monoclinic InO12Sc7 [Pm] was studied in DFT-PBEsol, where its formation energy equals -3.25 eV/atom. Within DFT-HSE06, orthorhombic Cu2Ir [Immm] is found to have a formation energy of 0.19 eV/atom.